Within RPBE, a freestanding sheet of RuNiCl6 is found to have a calculated Eg^dir of 0.450 eV.